## h-boron nitride (P63/mmc, #194), nitrogen–beryllium complex (N_{B}–Be_{B}), at the measured lattice, charge +1, atom: Be with 3 N at 1.52 to 1.62 Å, part of the defect
HSE06 ΔSCF on r2SCAN geometries results
remark: such values missed their lab check, which had only other elements
Be 1s binding energy minus that of beryllium substituting for boron in charge state -1: 2.86 eV